[r2SCAN+rVV10] orthorhombic Cs2SnP2 (Ibam, #72): E_hull = 9 meV atom⁻¹, cohesive energy per atom = 2.95 eV per atom, volumetric mass density = 4.05 g/cm^3, formation energy with SOC = -0.530 eV per atom
[r2SCAN] cubic ScMoMn4 (F-43m, #216): shear modulus μ = 65.8 GPa, elastic modulus (E) = 158 GPa, lateral contraction ratio ν = 0.20, volumetric mass density = 6.63 g/cm^3, inverse volume compressibility = 88.5 GPa, universal anisotropy index A^U = 0.02
[r2SCAN+rVV10] rhombohedral Sn3Bi2Sb6 (R-3m, #166): elastic constant C11 = 86.2 GPa, elastic constant C12 = 18.8 GPa, elastic constant C13 = 27.5 GPa, elastic constant C33 = 48.0 GPa, elastic constant C44 = 32.7 GPa, elastic constant C14 = -16.4 GPa
[HSE06] monoclinic Ca2Rh3O8 (C2/m, #12): theoretical minimum direct band gap = 1.58 eV